| Crystal | Symmetry | Case | Functional | Remark | Result |
|---|---|---|---|---|---|
| alpha-Al2O3 | R-3c | interstitial H next to interstitial H, charge -1, spin 1/2, about C1 symmetry, nucleus: O with 4 Al at 1.86 to 1.98 Å and 1 H at 2.04 Å, 2.04 Å from the atom with the most spin | r²SCAN on HSE06 geometries | this charge is never the stable one; in a test radical the isotropic part was over 25% off the all-electron value | isotropic ¹⁷O hyperfine coupling a -40.6 MHz; axial ¹⁷O hyperfine coupling b (A∥ = a + 2b) -9.45 MHz |
| model native oxide of W: a-WO3, 4.1 OH nm⁻² | - | HfCl4 adsorbed on a full inhibitor layer of bis(dimethylamino)dimethylsilane (bound by SiMe2(NMe2)2 + 2 H* → SiC4H13N* + C2H7N; 2.0 per nm²), surface cell area 1.46 nm² | optB88-vdW//r²SCAN+rVV10 | not checked against measurements; one patch of a glass that a learned potential made; other bonds change too | molecular adsorption energy (negative if bound) -1.33 eV |
| Cl at a subsurface interstitial site of the Ni/Si-terminated NiSi(010) surface | - | axes b < a < c, 1.7 Cl atoms/nm², most stable site 2.15 to 4.3 Å deep | rev-vdW-DF2 | this method missed its lab check on pure metals; a host atom moved far off its site; metastable, as a structure with a displaced host atom lies over 1 eV lower | absorption energy (Cl taken from gaseous HCl minus ½ H2, negative if exothermic) 5.39 eV; energy relative to Cl on the surface 6.70 eV |
| reaction IrCl(CO)3(g) + 3/2 SiH2Cl2(g) → IrSi(s) + 1/2 SiCl2(g) + 3 CO(g) + 3 HCl(g) | - | - | ωB97M-V with measured sublimation enthalpies and rev-vdW-DF2's formation energy of the solid | this method missed its lab check | reaction enthalpy at 298 K 1.90 eV |
| Ba-doped SrTiO3 perovskite (1 Ba replacing Sr per 4 f.u.) | - | (111) film clamped to the lattice of SrRuO3, space group Pm, pseudocubic axes a ≤ b ≤ c | LDA | the same calculation in r2SCAN+rVV10 missed its lab check; functionals disagree on how polar it is; for one orientation of the dopants; the cell is polar, so this may be a frozen ferroelectric's response; its symmetry isn't settled; r2SCAN+rVV10 missed a lab check of how strain shifts anatase's soft mode; omits the quantum motion that keeps real SrTiO3 non-polar | soft-mode frequency along a 36 cm-1; soft-mode frequency along b 66 cm-1; soft-mode frequency along c 66 cm-1; soft-mode share of the ionic permittivity along a 0.98; soft-mode share of the ionic permittivity along b 0.54; soft-mode share of the ionic permittivity along c 0.54 |
| Si3N4 | - | N recoil, β-Si3N4, 182-atom supercell, T = 0 K, single 46.9 eV recoil event, site not on a 3-fold axis, coordinated by 3 Si, initial velocity ≈3° from directly toward one bonded atom, 3° from the vector to a bonded atom and 90° from [0001], Si lying 1.7 Å along and 0.1 Å off the recoil line | r²SCAN molecular dynamics | - | potential energy over the perfect crystal's (at 293.87 fs) 18.55 eV |
| zinc-blende InAs | No. 216 | substitutional fluorine impurity at the arsenic site, defect charge +2, F in a relaxed off-site position, scattering by free carriers excluded, 1e20 defects per cm³ | r²SCAN + T-matrix and Boltzmann transport | this method missed its lab check on dopants that give free carriers; the defect's scattering is probably a little low; the host's gap nearly or wholly closes in this functional; rough, as a distortion around the defect is nearly unstable | lattice thermal conductivity at 200 K 10.4 W/(m K); lattice thermal conductivity at 400 K 6.36 W/(m K); lattice thermal conductivity at 600 K 4.66 W/(m K) |
| amorphous In-Zn-O with In:Zn = 1:5 | - | H atom (of a hydroxyl; nearest O at 0.976 and 1.83 Å; its O has Zn at 1.96 Å (which has 4 O), Zn at 2.03 Å (4 O), In at 2.46 Å (4 O)) at interstitial H (charge -1; as a hydroxyl; nearest metals Zn at 2.3 Å, Zn at 2.4 Å, Zn at 2.4 Å, Zn at 2.5 Å and In at 2.8 Å) | LAK on r²SCAN geometries | such values missed their lab check, which had only other elements; a learned potential made the glass; it may ionize in a larger cell; metals trap two of the electrons, and in HSE06 such forms are almost never as stable as charge +1 | quadrupole coupling C_Q of ²H 0.256 MHz; field-gradient asymmetry η 0.07 |
| amorphous InGaZnO4 of low density (5.24 g/cm³) | - | In atom (bonded to 5 O at 2.04 to 2.20 Å), defect-free, quenched sample 7 | LAK on r²SCAN geometries | such values missed their lab check, which had only other elements; a learned potential made the glass; the sign means little, as η is near 1 | quadrupole coupling C_Q of ¹¹⁵In -195 MHz |
| gas-phase reaction SiCl3CH2CHCH2 → CH2CHCH2Cl + SiCl2 | - | - | transition-state theory on PBE0-D3(BJ) with Lindemann falloff | the same calculation in ωB97M-V missed its lab check on main-group rates | log10 of the rate constant in s⁻¹ (300 °C, in 100 Pa of N2) -16.0 |
| step in which adsorbed N2H4 and adsorbed F react to give adsorbed NH2NH and adsorbed HF on Ru(0001) | - | - | rev-vdW-DF2 | not checked against measurements | reaction energy (each species adsorbed separately) 0.05 eV |
| Si(100)-(2×1) with two H per dimer, one on each dimer atom | - | reaction Si-H* + SiH3(NSi2H6) → Si-SiH3* + disilazane, surface cell area 1.18 nm² | optB88-vdW//r²SCAN+rVV10 | not checked against measurements | reaction energy (from the separated reactants to the adsorbed products) -0.17 eV; reaction energy (from the separated reactants to the separated products) 0.20 eV; desorption energy of the gaseous product 0.37 eV |